Relaxed structures from a DFT study of C on O's site next to Ge on Al's site in Al2O3 (R-3c)

They can include metastable forms and reference structures, such as a clean host or a free molecule. Learned potentials proposed many of the starting structures, and made any amorphous part.

A periodic cell (Al75CGeO113, net moment 1 μB), relaxed in DD-r2SCAN (32.2% exact exchange):
190
Lattice="4.7188 10.8976 -4.2966 7.0782 -9.5354 -4.2966 -11.797 -1.3622 -4.2966" pbc="T T T"
O -0.725 -1.468 -11.817
O 1.628 0.105 -11.817
O -0.918 1.362 -11.819
Al -0.002 0.011 -10.98
Al -0.011 -2.687 -10.519
Al -2.356 1.363 -10.512
Al 2.358 1.366 -10.499
O -3.814 -4.084 -9.667
O -1.641 -2.834 -9.669
O 3.089 -2.815 -9.668
O -3.989 -1.256 -9.673
O 0.723 -1.237 -9.669
O 5.443 -1.25 -9.666
O -1.443 0.001 -9.672
O 3.272 0.004 -9.665
O -3.985 1.247 -9.688
O 0.722 1.256 -9.665
O 5.438 1.252 -9.666
O -1.631 2.834 -9.672
O -3.797 4.079 -9.68
O 0.905 4.094 -9.659
O -1.638 5.338 -9.668
O -1.674 -5.326 -9.646
O 0.916 -4.002 -9.64
O 3.069 2.833 -9.646
Ge 0.014 -5.422 -8.855
Al -4.727 -5.455 -8.831
Al -2.354 -1.357 -8.833
Al 7.078 -1.36 -8.833
Al 2.36 -1.35 -8.83
Al -4.715 2.712 -8.849
Al -0.001 2.725 -8.827
Al 4.714 2.72 -8.825
Al -2.36 6.808 -8.83
Al -4.724 -8.173 -8.356
Al -2.402 -4.074 -8.354
Al -4.71 -0.014 -8.371
Al 0.003 0.002 -8.357
Al 4.72 0.001 -8.356
Al 9.436 0.002 -8.363
Al -2.352 4.088 -8.364
Al -4.719 8.17 -8.358
Al 2.402 -4.06 -8.349
Al 2.358 4.09 -8.339
O -5.416 1.451 -7.575
O -5.408 4.009 -7.563
O -0.932 -9.544 -7.51
O -3.101 -8.287 -7.503
O -5.446 -6.701 -7.521
O -3.284 -5.445 -7.512
O 1.46 -5.397 -7.467
O -5.445 -4.197 -7.519
O -0.725 -4.207 -7.543
O 4.013 -4.188 -7.513
O -3.085 -2.613 -7.516
O 1.645 -2.606 -7.513
O 6.361 -2.613 -7.517
O -5.63 -1.376 -7.533
O -0.907 -1.37 -7.524
O 3.809 -1.359 -7.516
O 8.525 -1.359 -7.522
O -3.071 -0.119 -7.529
O 1.638 -0.107 -7.518
O 6.358 -0.111 -7.523
O -0.717 1.471 -7.52
O 3.996 1.471 -7.516
O 8.716 1.47 -7.529
O -3.252 2.723 -7.529
O 1.445 2.726 -7.511
O 6.164 2.723 -7.521
O -0.721 3.978 -7.518
O 3.995 3.977 -7.512
O 8.716 3.975 -7.527
O -7.795 5.554 -7.505
O -3.07 5.566 -7.526
O 1.635 5.561 -7.507
O -5.634 6.816 -7.518
O -0.909 6.814 -7.516
O -3.082 8.064 -7.52
O -0.76 -6.702 -7.432
Al -7.081 -6.814 -6.687
Al -2.392 -6.813 -6.655
Al 2.358 -6.819 -6.687
Al -4.724 -2.723 -6.679
Al 0.013 -2.716 -6.675
Al 4.726 -2.718 -6.677
Al 9.43 -2.715 -6.693
Al -7.029 1.315 -6.671
Al -2.347 1.351 -6.686
Al 2.361 1.363 -6.679
Al 7.081 1.364 -6.691
Al 4.719 5.448 -6.676
Al -4.7 5.461 -6.696
Al 0 5.451 -6.678
Al -2.362 9.537 -6.683
Al 2.354 -9.537 -6.216
Al -0.013 -5.467 -6.164
Al -4.727 -5.442 -6.205
Al 4.716 -5.448 -6.208
Al -7.089 -1.39 -6.21
Al -2.36 -1.364 -6.206
Al 2.366 -1.36 -6.205
Al 7.075 -1.358 -6.21
Al -9.436 2.69 -6.209
Al -4.656 2.748 -6.246
Al 0.005 2.726 -6.204
Al 4.722 2.72 -6.205
Al -2.35 6.817 -6.208
Al 2.361 6.809 -6.2
Al 7.078 6.805 -6.207
O 3.08 -8.064 -5.377
O 0.916 -6.816 -5.359
O 5.627 -6.811 -5.375
O 3.082 -5.56 -5.37
O 7.797 -5.561 -5.371
O -8.718 -3.985 -5.369
O -3.998 -3.975 -5.368
O 0.712 -3.976 -5.365
O 5.441 -3.977 -5.369
O -6.166 -2.74 -5.374
O -1.445 -2.733 -5.381
O 3.272 -2.726 -5.37
O -8.728 -1.49 -5.371
O -3.997 -1.473 -5.372
O 0.726 -1.474 -5.369
O 5.44 -1.475 -5.373
O -6.364 0.039 -5.375
O -1.624 0.101 -5.377
O 3.084 0.109 -5.369
O -8.588 1.318 -5.365
O -3.775 1.349 -5.387
O 0.917 1.361 -5.37
O 5.636 1.351 -5.385
O -1.628 2.615 -5.372
O 3.087 2.613 -5.366
O -3.958 4.247 -5.383
O 0.728 4.198 -5.366
O 5.442 4.196 -5.375
O 3.276 5.447 -5.359
O -1.434 5.456 -5.369
O 0.728 6.703 -5.364
O 5.439 6.701 -5.375
O 3.081 8.282 -5.367
O 0.912 9.535 -5.375
O -1.649 -5.548 -5.345
C -6.325 2.65 -5.342
Al 4.715 -8.174 -4.542
Al -2.368 -4.081 -4.523
Al 2.359 -4.088 -4.534
Al -9.465 -0.022 -4.531
Al -4.734 0.011 -4.548
Al 0.003 0 -4.535
Al 4.722 0 -4.535
Al -2.343 4.091 -4.537
Al 2.364 4.084 -4.53
Al 4.72 8.168 -4.541
Al 2.359 -6.813 -4.06
Al -4.722 -2.719 -4.058
Al -0.003 -2.727 -4.054
Al 4.716 -2.727 -4.058
Al -7.138 1.357 -4.063
Al -2.363 1.36 -4.067
Al 2.363 1.359 -4.055
Al 0.008 5.45 -4.055
Al 4.731 5.439 -4.05
O 1.635 -5.34 -3.224
O -0.916 -4.085 -3.215
O 3.804 -4.088 -3.224
O -3.083 -2.834 -3.223
O 1.634 -2.838 -3.224
O -5.444 -1.255 -3.218
O -0.727 -1.256 -3.225
O 3.991 -1.261 -3.222
O -3.277 0.001 -3.227
O 1.443 -0.003 -3.222
O -5.455 1.249 -3.224
O -0.727 1.249 -3.226
O 3.999 1.238 -3.226
O -3.087 2.84 -3.232
O 1.631 2.831 -3.227
O -0.911 4.087 -3.223
O 3.817 4.076 -3.2
O 1.644 5.335 -3.214
Al -2.366 -1.36 -2.391
Al 2.352 -1.369 -2.386
Al -0.006 2.719 -2.387
Al -0.007 -0.005 -1.914
O 0.906 -1.368 -1.078
O -1.641 -0.113 -1.079
O 0.702 1.464 -1.073

A periodic cell (Al75CGeO113, charge -1), relaxed in DD-r2SCAN (32.2% exact exchange):
190
Lattice="4.7188 10.8976 -4.2966 7.0782 -9.5354 -4.2966 -11.797 -1.3622 -4.2966" pbc="T T T"
O -0.721 -1.464 -11.816
O 1.641 0.106 -11.805
O -0.924 1.371 -11.805
Al -0.001 0.008 -10.98
Al 0.002 -2.72 -10.505
Al -2.357 1.364 -10.503
Al 2.36 1.361 -10.51
O -1.645 -5.341 -9.664
O 0.913 -4.086 -9.668
O -1.632 -2.831 -9.667
O 3.078 -2.827 -9.666
O -3.991 -1.252 -9.668
O 0.722 -1.251 -9.664
O 5.437 -1.25 -9.665
O -1.446 -0.001 -9.668
O 3.274 -0.004 -9.669
O -3.99 1.252 -9.666
O 0.722 1.252 -9.666
O 5.445 1.25 -9.674
O -1.641 2.836 -9.665
O 3.082 2.833 -9.673
O -3.802 4.085 -9.666
O 0.912 4.086 -9.666
O -1.641 5.343 -9.662
O -3.811 -4.071 -9.648
Al -0.009 -5.455 -8.84
Al -4.727 -5.438 -8.818
Al -2.355 -1.363 -8.832
Al 2.357 -1.357 -8.827
Al 7.078 -1.366 -8.828
Al -4.717 2.723 -8.828
Al -0.003 2.726 -8.824
Al 4.716 2.72 -8.842
Al -2.36 6.81 -8.825
Al -4.72 -8.162 -8.366
Al -2.361 -4.095 -8.36
Al 2.349 -4.084 -8.354
Al -4.712 0.002 -8.354
Al 0.004 0.005 -8.352
Al 4.721 -0.003 -8.36
Al 9.436 0.002 -8.354
Al -2.36 4.087 -8.353
Al 2.361 4.088 -8.358
Al -4.723 8.18 -8.349
O -0.911 -9.544 -7.511
O -3.082 -8.285 -7.512
O -5.455 -6.698 -7.498
O -0.719 -6.698 -7.51
O -3.276 -5.437 -7.498
O 1.442 -5.446 -7.517
O -5.448 -4.195 -7.513
O -0.724 -4.196 -7.521
O 3.968 -4.182 -7.51
O -3.076 -2.616 -7.517
O 1.631 -2.611 -7.518
O 6.351 -2.609 -7.519
O -5.611 -1.376 -7.522
O -0.912 -1.361 -7.52
O 3.803 -1.354 -7.505
O 8.524 -1.345 -7.511
O -3.08 -0.112 -7.521
O 1.65 -0.113 -7.524
O 6.356 -0.109 -7.52
O -5.429 1.472 -7.516
O -0.733 1.475 -7.531
O 4.005 1.461 -7.542
O 8.714 1.474 -7.518
O -3.267 2.724 -7.515
O 1.441 2.728 -7.532
O 6.174 2.717 -7.527
O -5.419 3.987 -7.525
O -0.733 3.979 -7.528
O 4.012 3.982 -7.55
O 8.708 3.978 -7.517
O -7.789 5.577 -7.519
O -3.084 5.563 -7.519
O 1.638 5.567 -7.533
O -5.627 6.816 -7.515
O -0.918 6.814 -7.521
O -3.084 8.064 -7.522
Al -7.081 -6.813 -6.677
Al -2.363 -6.81 -6.685
Al 2.355 -6.811 -6.685
Al -4.711 -2.733 -6.681
Al -0.004 -2.728 -6.683
Al 4.716 -2.723 -6.683
Al 9.444 -2.719 -6.681
Al -7.077 1.398 -6.671
Al -2.354 1.362 -6.682
Al 2.367 1.381 -6.681
Al 7.086 1.356 -6.682
Al 4.714 5.443 -6.683
Al -4.716 5.452 -6.68
Al -0.004 5.452 -6.686
Al -2.36 9.534 -6.682
Al 2.36 -9.537 -6.209
Al -4.723 -5.454 -6.202
Al -0.003 -5.452 -6.212
Al 4.713 -5.441 -6.207
Al -7.062 -1.368 -6.197
Al -2.364 -1.369 -6.213
Al 2.347 -1.356 -6.203
Al 7.082 -1.365 -6.21
Al -9.479 2.691 -6.228
Al -4.71 2.73 -6.207
Al 0.008 2.735 -6.189
Al 4.747 2.726 -6.232
Al -2.362 6.812 -6.203
Al 2.357 6.802 -6.201
Al 7.076 6.798 -6.207
O 0.881 1.294 -5.455
O 3.129 2.627 -5.476
O 3.082 -8.065 -5.371
O 0.917 -6.814 -5.377
O 5.615 -6.813 -5.375
O -1.637 -5.558 -5.374
O 3.078 -5.557 -5.369
O -8.715 -3.982 -5.369
O -4 -3.977 -5.369
O 0.72 -3.982 -5.371
O 5.426 -3.965 -5.36
O -6.164 -2.728 -5.367
O -1.45 -2.73 -5.374
O 3.263 -2.714 -5.362
O -8.717 -1.469 -5.382
O -3.996 -1.477 -5.371
O 0.712 -1.485 -5.374
O 5.441 -1.47 -5.372
O -6.34 0.103 -5.371
O -1.654 0.1 -5.379
O -3.803 1.361 -5.37
O 5.647 1.358 -5.378
O -6.328 2.618 -5.354
O -1.635 2.613 -5.362
O -3.993 4.204 -5.369
O 0.705 4.25 -5.432
O 5.465 4.201 -5.393
O 3.281 5.446 -5.38
O -1.461 5.461 -5.371
O 0.715 6.722 -5.385
O 5.446 6.704 -5.37
O 3.079 8.279 -5.368
O 0.908 9.534 -5.371
O 7.771 -5.532 -5.299
O 3.075 0.128 -5.328
O -8.475 1.368 -5.323
Al 4.718 -8.171 -4.532
Al -2.361 -4.09 -4.532
Al 2.355 -4.088 -4.533
Al -9.446 0.015 -4.548
Al -4.718 -0.003 -4.535
Al -0.03 -0.013 -4.547
Al 4.744 -0.005 -4.534
Al -2.359 4.098 -4.527
Al 2.357 4.058 -4.532
Al 4.716 8.172 -4.53
Al 2.359 -6.812 -4.063
Al -4.718 -2.727 -4.057
Al -0.003 -2.733 -4.058
Al 4.714 -2.727 -4.057
Al -7.078 1.358 -4.051
Al -2.373 1.359 -4.056
Al 0.018 5.436 -4.054
Al 4.731 5.459 -4.061
Ge 2.331 1.398 -3.933
O 1.636 -5.342 -3.225
O -0.913 -4.09 -3.224
O 3.801 -4.088 -3.219
O 1.635 -2.851 -3.219
O -3.083 -2.835 -3.226
O -5.444 -1.258 -3.223
O -0.733 -1.275 -3.221
O 4.002 -1.259 -3.215
O 1.435 -0.09 -3.241
O -3.284 -0.009 -3.223
O -5.442 1.248 -3.218
O -0.769 1.193 -3.212
O 4.072 1.227 -3.23
O -3.097 2.834 -3.225
C 1.617 2.852 -3.245
O -0.972 4.123 -3.213
O 3.9 4.133 -3.214
O 1.634 5.427 -3.232
Al -2.366 -1.37 -2.384
Al 2.37 -1.398 -2.371
Al -0.027 2.72 -2.416
Al -0.017 -0.005 -1.897
O 0.914 -1.371 -1.071
O -1.65 -0.121 -1.066
O 0.687 1.429 -1.014

A periodic cell (Al75CGeO113, charge +1, net moment 2 μB), relaxed in r2SCAN:
190
Lattice="4.7594 10.9914 -4.332 7.1392 -9.6175 -4.332 -11.8986 -1.3739 -4.332" pbc="T T T"
O -0.731 -1.482 -11.915
O 1.645 0.109 -11.914
O -0.921 1.375 -11.92
Al -0.002 0.011 -11.075
Al -0.018 -2.709 -10.605
Al -2.372 1.375 -10.601
Al 2.375 1.368 -10.574
O -4.026 -1.266 -9.752
O -1.454 0.003 -9.754
O -4.02 1.255 -9.772
O -1.645 2.861 -9.756
O -3.836 4.118 -9.754
O -1.71 -5.364 -9.72
O -3.856 -4.116 -9.746
O 0.909 -4.05 -9.712
O -1.661 -2.857 -9.746
O 3.107 -2.862 -9.744
O 0.73 -1.253 -9.749
O 5.487 -1.266 -9.745
O 3.301 -0.004 -9.74
O 0.729 1.266 -9.747
O 5.486 1.263 -9.75
O 3.102 2.858 -9.739
O 0.916 4.127 -9.743
O -1.654 5.387 -9.747
Al -4.754 2.733 -8.954
Al -4.774 -5.503 -8.905
Ge -0.049 -5.423 -8.877
Al -2.373 -1.362 -8.91
Al 2.378 -1.369 -8.902
Al 7.138 -1.375 -8.907
Al 0.001 2.748 -8.905
Al 4.755 2.739 -8.896
Al -2.382 6.871 -8.903
Al -4.763 -8.242 -8.424
Al -2.456 -4.092 -8.42
Al 2.413 -4.098 -8.408
Al -4.745 -0.021 -8.446
Al 0.007 -0.001 -8.426
Al 4.757 -0.004 -8.415
Al 9.518 0.003 -8.431
Al -2.365 4.125 -8.436
Al 2.378 4.124 -8.405
Al -4.761 8.24 -8.42
O -0.941 -9.646 -7.56
O -3.11 -8.356 -7.58
O -5.491 -6.757 -7.584
O -3.313 -5.49 -7.572
O -5.494 -4.23 -7.577
O -0.761 -4.233 -7.581
O 4.041 -4.233 -7.579
O -3.123 -2.625 -7.574
O 1.652 -2.633 -7.573
O 6.412 -2.637 -7.579
O -5.684 -1.373 -7.581
O -0.918 -1.38 -7.585
O 3.838 -1.378 -7.578
O 8.594 -1.368 -7.585
O -3.097 -0.116 -7.592
O 1.652 -0.112 -7.58
O 6.41 -0.112 -7.584
O -5.456 1.466 -7.634
O -0.714 1.481 -7.585
O 4.029 1.483 -7.579
O 8.792 1.485 -7.593
O -3.267 2.733 -7.606
O 1.46 2.749 -7.576
O 6.216 2.746 -7.583
O -5.471 4.014 -7.592
O -0.725 4.01 -7.582
O 4.03 4.01 -7.577
O 8.791 4.01 -7.59
O -7.867 5.601 -7.564
O -3.103 5.602 -7.583
O 1.649 5.61 -7.572
O -5.685 6.867 -7.575
O -0.923 6.872 -7.578
O -3.113 8.126 -7.576
O -0.745 -6.766 -7.52
O 1.457 -5.448 -7.533
Al 9.504 -2.729 -6.755
Al -7.101 1.324 -6.798
Al 7.143 1.374 -6.753
Al -7.14 -6.871 -6.748
Al -2.414 -6.869 -6.713
Al 2.385 -6.871 -6.732
Al -4.772 -2.743 -6.731
Al 0.011 -2.725 -6.72
Al 4.764 -2.747 -6.734
Al -2.343 1.349 -6.748
Al 2.379 1.372 -6.74
Al -4.745 5.501 -6.75
Al -0.001 5.497 -6.738
Al 4.758 5.495 -6.739
Al -2.38 9.598 -6.724
Al 2.378 -9.625 -6.254
Al -4.77 -5.487 -6.252
Al 4.76 -5.496 -6.255
Al -7.147 -1.387 -6.257
Al -2.384 -1.378 -6.255
Al 2.386 -1.372 -6.252
Al 7.129 -1.368 -6.26
Al -9.524 2.73 -6.266
Al -4.641 2.723 -6.348
Al 4.76 2.742 -6.257
Al 0.007 2.751 -6.255
Al -2.375 6.865 -6.255
Al 7.14 6.871 -6.256
Al -0.004 -5.508 -6.182
Al 2.379 6.869 -6.25
O 3.104 -8.134 -5.425
O 0.923 -6.877 -5.403
O 5.68 -6.871 -5.42
O -1.661 -5.601 -5.397
O 3.106 -5.608 -5.417
O 7.87 -5.608 -5.414
O -8.792 -4.01 -5.411
O -4.036 -4.006 -5.41
O 0.72 -4.007 -5.405
O 5.484 -4.012 -5.414
O -1.458 -2.754 -5.422
O -6.222 -2.745 -5.41
O 3.3 -2.749 -5.413
O -8.792 -1.481 -5.412
O -4.034 -1.482 -5.414
O 0.732 -1.486 -5.411
O 5.485 -1.486 -5.415
O -6.414 0.116 -5.416
O -1.641 0.103 -5.42
O 3.109 0.112 -5.415
O -8.575 1.39 -5.392
O -3.814 1.359 -5.434
O 0.924 1.375 -5.413
O 5.683 1.366 -5.423
O -1.646 2.634 -5.419
O 3.113 2.637 -5.409
C -6.401 2.768 -5.443
O -4.031 4.239 -5.423
O 0.731 4.233 -5.41
O 5.487 4.231 -5.419
O -1.457 5.494 -5.414
O 3.304 5.495 -5.406
O 0.73 6.757 -5.41
O 5.489 6.756 -5.41
O 3.109 8.354 -5.411
O 0.92 9.615 -5.42
Al 4.757 -8.244 -4.582
Al -2.39 -4.115 -4.563
Al 2.382 -4.121 -4.569
Al -9.539 -0.012 -4.567
Al -4.757 0.006 -4.582
Al 0.003 -0.001 -4.573
Al 4.76 -0.004 -4.579
Al -2.371 4.118 -4.574
Al 2.379 4.121 -4.58
Al 4.76 8.243 -4.581
Al 2.38 -6.872 -4.085
Al -4.763 -2.743 -4.085
Al -0.002 -2.748 -4.077
Al 4.755 -2.747 -4.087
Al -2.376 1.373 -4.094
Al 2.375 1.369 -4.096
Al 0.002 5.496 -4.087
Al 4.765 5.496 -4.092
Al -7.188 1.312 -4.024
O -0.732 -1.263 -3.25
O -3.311 0.007 -3.253
O -5.507 1.283 -3.267
O -0.729 1.262 -3.252
O 4.027 1.251 -3.255
O -3.115 2.861 -3.258
O 1.648 -5.385 -3.249
O -0.925 -4.121 -3.242
O 3.835 -4.122 -3.249
O -3.111 -2.856 -3.248
O 1.649 -2.861 -3.245
O -5.497 -1.253 -3.249
O 4.027 -1.264 -3.246
O 1.457 -0.001 -3.248
O 1.659 2.857 -3.242
O -0.92 4.12 -3.25
O 3.855 4.117 -3.231
O 1.659 5.383 -3.241
Al -2.383 -1.371 -2.412
Al 2.376 -1.376 -2.407
Al -0.004 2.745 -2.41
Al -0.002 -0.002 -1.927
O 0.921 -1.374 -1.082
O -1.652 -0.112 -1.09
O 0.729 1.487 -1.087

A periodic cell (Al75CGeO113, net moment 1 μB), relaxed in r2SCAN:
190
Lattice="4.7594 10.9914 -4.332 7.1392 -9.6175 -4.332 -11.8986 -1.3739 -4.332" pbc="T T T"
O -0.731 -1.481 -11.914
O 1.643 0.106 -11.915
O -0.926 1.374 -11.916
Al -0.002 0.012 -11.072
Al -0.012 -2.708 -10.604
Al -2.376 1.375 -10.597
Al 2.378 1.378 -10.583
O -4.024 -1.266 -9.753
O -1.456 0.001 -9.751
O -4.02 1.258 -9.767
O -1.646 2.858 -9.751
O -3.831 4.115 -9.758
O -1.697 -5.372 -9.728
O -3.847 -4.119 -9.746
O 0.93 -4.03 -9.723
O -1.655 -2.858 -9.749
O 3.118 -2.839 -9.748
O 5.49 -1.26 -9.745
O 0.73 -1.247 -9.749
O 3.301 0.004 -9.744
O 0.727 1.267 -9.744
O 5.486 1.264 -9.746
O 3.095 2.856 -9.724
O 0.913 4.129 -9.738
O -1.652 5.383 -9.748
Al -4.768 -5.502 -8.905
Ge 0.017 -5.475 -8.94
Al -2.375 -1.369 -8.908
Al 2.381 -1.361 -8.905
Al 7.139 -1.372 -8.908
Al -4.756 2.735 -8.923
Al -0.001 2.748 -8.902
Al 4.755 2.744 -8.9
Al -2.38 6.867 -8.905
Al -4.765 -8.243 -8.423
Al -2.421 -4.11 -8.421
Al 2.422 -4.095 -8.415
Al -4.751 -0.014 -8.437
Al 0.004 0.002 -8.423
Al 4.761 0.002 -8.422
Al 9.518 0.002 -8.43
Al -2.373 4.124 -8.431
Al 2.379 4.125 -8.405
Al -4.759 8.241 -8.425
O -0.94 -9.626 -7.572
O -3.128 -8.358 -7.565
O -5.493 -6.759 -7.583
O -3.313 -5.492 -7.573
O -5.492 -4.234 -7.58
O -0.734 -4.243 -7.602
O 4.048 -4.224 -7.574
O -3.111 -2.636 -7.578
O 1.66 -2.628 -7.575
O 6.416 -2.635 -7.579
O -5.679 -1.388 -7.595
O -0.915 -1.382 -7.586
O 3.842 -1.37 -7.578
O 8.598 -1.371 -7.584
O -3.098 -0.12 -7.591
O 1.653 -0.108 -7.58
O 6.413 -0.112 -7.584
O -5.464 1.464 -7.636
O -0.724 1.483 -7.582
O 4.031 1.484 -7.578
O 8.791 1.483 -7.591
O -3.281 2.747 -7.59
O 6.217 2.747 -7.582
O 1.457 2.75 -7.572
O -5.456 4.043 -7.623
O -0.727 4.012 -7.58
O 4.03 4.011 -7.573
O 8.79 4.009 -7.588
O -7.862 5.602 -7.567
O -3.096 5.614 -7.588
O 1.649 5.609 -7.568
O -5.682 6.876 -7.581
O -0.917 6.873 -7.578
O -3.108 8.134 -7.582
O -0.767 -6.765 -7.488
O 1.478 -5.443 -7.524
Al 9.511 -2.738 -6.751
Al -4.74 5.51 -6.754
Al -7.142 -6.873 -6.744
Al -2.414 -6.871 -6.711
Al 2.38 -6.878 -6.743
Al -4.764 -2.747 -6.736
Al 0.014 -2.738 -6.731
Al 4.767 -2.742 -6.734
Al -7.089 1.327 -6.727
Al -2.368 1.362 -6.743
Al 2.381 1.375 -6.736
Al 7.142 1.375 -6.748
Al 0 5.497 -6.735
Al 4.76 5.495 -6.733
Al -2.382 9.619 -6.74
Al 2.375 -9.62 -6.264
Al -4.769 -5.489 -6.254
Al 4.757 -5.494 -6.257
Al -7.15 -1.403 -6.259
Al -2.381 -1.376 -6.256
Al 2.386 -1.371 -6.254
Al 7.135 -1.37 -6.259
Al -9.519 2.711 -6.259
Al 0.005 2.749 -6.253
Al 4.763 2.744 -6.253
Al -4.697 2.772 -6.292
Al -2.37 6.876 -6.257
Al 7.139 6.864 -6.256
Al -0.013 -5.514 -6.217
Al 2.382 6.868 -6.249
O 3.107 -8.134 -5.422
O 0.924 -6.874 -5.402
O 5.675 -6.87 -5.42
O -1.663 -5.597 -5.389
O 3.11 -5.609 -5.413
O 7.863 -5.61 -5.415
O -8.793 -4.018 -5.414
O -4.033 -4.01 -5.412
O 0.718 -4.01 -5.409
O 5.487 -4.011 -5.413
O -6.219 -2.764 -5.418
O -1.457 -2.756 -5.425
O 3.301 -2.749 -5.414
O -8.803 -1.502 -5.415
O -4.031 -1.487 -5.416
O 0.733 -1.487 -5.414
O 5.487 -1.487 -5.417
O -6.418 0.04 -5.42
O -1.638 0.102 -5.421
O 3.11 0.11 -5.413
O -8.661 1.331 -5.409
O -3.807 1.36 -5.431
O 0.925 1.373 -5.414
O 5.684 1.363 -5.429
O -1.642 2.637 -5.416
O 3.113 2.636 -5.409
C -6.376 2.664 -5.385
O 0.733 4.234 -5.411
O 5.488 4.232 -5.419
O -3.992 4.283 -5.426
O -1.446 5.503 -5.413
O 3.304 5.494 -5.403
O 0.734 6.761 -5.408
O 5.486 6.759 -5.419
O 3.108 8.353 -5.411
O 0.921 9.617 -5.419
Al 4.755 -8.245 -4.581
Al -2.388 -4.116 -4.563
Al 2.379 -4.124 -4.574
Al -9.546 -0.022 -4.57
Al -4.775 0.01 -4.588
Al 0.003 -0.001 -4.575
Al 4.763 0 -4.575
Al -2.363 4.126 -4.576
Al 2.383 4.119 -4.57
Al 4.761 8.239 -4.581
Al 2.379 -6.871 -4.091
Al -0.002 -2.751 -4.085
Al 4.757 -2.751 -4.089
Al -4.763 -2.743 -4.09
Al -7.199 1.371 -4.094
Al -2.384 1.371 -4.098
Al 2.383 1.371 -4.087
Al 0.007 5.497 -4.087
Al 4.772 5.487 -4.081
O 3.836 -4.124 -3.251
O 1.649 -2.862 -3.25
O -0.733 -1.267 -3.252
O -3.305 0 -3.253
O 4.033 1.249 -3.253
O -5.501 1.26 -3.251
O -0.734 1.259 -3.253
O -3.113 2.864 -3.258
O 1.645 2.856 -3.254
O 1.649 -5.386 -3.249
O -0.924 -4.12 -3.241
O -3.109 -2.858 -3.25
O -5.491 -1.265 -3.245
O 4.025 -1.272 -3.248
O 1.455 -0.003 -3.249
O -0.919 4.122 -3.25
O 3.851 4.112 -3.224
O 1.657 5.381 -3.242
Al -2.386 -1.372 -2.413
Al 2.372 -1.38 -2.408
Al -0.007 2.742 -2.409
Al -0.007 -0.005 -1.928
O 0.914 -1.379 -1.087
O -1.655 -0.114 -1.088
O 0.709 1.477 -1.082
